When Ti on Ge's site in cristobalite-like GeSe2 [I-42d] is calculated with r2SCAN+rVV10 with HSE06 band edges (remark: less sure for a partly filled d or f shell; a charge may not be stable; this method missed its lab check), the (−/0) level relative to the valence band maximum is 1.67 eV, the (−/0) level's depth below the conduction band minimum is 0.71 eV, the (2−/−) level relative to the valence band maximum is 1.87 eV and the (2−/−) level's depth below the conduction band minimum is 0.50 eV. We ran G0W0 from r2SCAN + r2SCAN relaxation energies on Ru on Ti's site in anatase TiO2 [I41/amd] (remark: less sure for a partly filled d or f shell; the host's gap is unsure; not converged with the cell's size; not checked against measurements) and found that its (3+/4+) level relative to the valence band maximum is 0.41 eV. When a vacancy of O next to a vacancy of O in alpha-quartz SiO2 [P3221] (in its lowest form at each charge) is calculated with HSE06 (remark: its two charges lie on unlike sites or axes; not checked against measurements), the (−/0) level relative to the valence band maximum is 7.22 eV, the d(E_T − E_V)/dp, 0/-1 level is 89 meV/GPa and the rate of change with pressure of E_C − E_T for the (0/-1) level is 16 meV/GPa. In the lab, Si (Fd-3m) shows a defect level below the conduction band of 0.4 eV (for Co, acceptor, assigned to interstitial Co, site assignment unconfirmed). We ran r2SCAN with HSE06 band edges on a cobalt interstitial (Co_i) in diamond cubic Si [Fd-3m, no. 227] (remark: a lower state may be missing; less sure for a partly filled d or f shell; a charge may not be stable) and found that its (−/0) level relative to the valence band maximum is 1.07 eV and its (−/0) level's depth below the conduction band minimum is 0.07 eV. When chlorine on the sulfur site (Cl_S) in 2H-MoS2 [P63/mmc, no. 194] is calculated with HSE06 (remark: this method missed its lab check), the (0/+) level relative to the valence band maximum is 0.83 eV and the (0/+) level's depth below the conduction band minimum is 0.62 eV. When a gold interstitial (Au_i) in zinc-blende Ge0.5Si0.5 [F-43m, no. 216] is calculated with r2SCAN with HSE06 band edges (remark: a lower state may be missing; spin-orbit coupling matters here, and is left out; less sure for a partly filled d or f shell), the (0/+) level relative to the valence band maximum is 0.72 eV and the (0/+) level's depth below the conduction band minimum is 0.38 eV. We ran r2SCAN with HSE06 band edges on vanadium (V, which isn't a vacancy) on Ca's site in CaF2 [Fm-3m] (remark: less sure for a partly filled d or f shell; an unsure finite-size correction; the carriers may be the host's own; a charge may not be stable; the host's gap may be too narrow; this method missed its lab check) and found that its (2+/3+) level relative to the valence band maximum is 1.42 eV and its (2+/3+) level's depth below the conduction band minimum is 8.02 eV. When Ru on Si's site in Si2ON2 [Cmc21] is calculated with r2SCAN with HSE06 band edges (remark: less sure for a partly filled d or f shell; a charge may not be stable; an unsure finite-size correction; the carriers may be the host's own; the host's gap may be too narrow), the (4−/3−) level relative to the valence band maximum is 6.36 eV and the (4−/3−) level's depth below the conduction band minimum is 0.25 eV.